Computed values

When the Mg_Hf–La_Hf pair in ferroelectric orthorhombic HfO2 (charge 0, spin 1/2, about C1 symmetry, nucleus: O with 2 Hf at 2.03 Å and 1 La at 2.37 Å, 2.54 Å from the atom with the most spin) is calculated with r2SCAN on HSE06 geometries (remark: the electron may be partly the host's own; the sign means little, as η is near 1), the ¹⁷O quadrupole coupling constant is 1.20 MHz.